Simulation summary

Formula  System  Method  Remark  Bader charge of the reacting In atom at the transition state [e]  Bader charge of the reacting C atom at the transition state [e]
wurtzite ZnO(0001) with a bridging hydroxyl coverage of 5.6 OH/nm²  reaction O-InEt2* + H2O → O-InEt(OH)* + C2H6 (co-reactant's ligand exchange; following O-H* + InEt3 → O-InEt2* + C2H6; the grafted In is bonded to one O and one OH of the surface), 1.08 nm² slab cell  r2SCAN+rVV10  the polar slab has an unscreened field; the saddle covers only a later part of the step  1.54  -0.37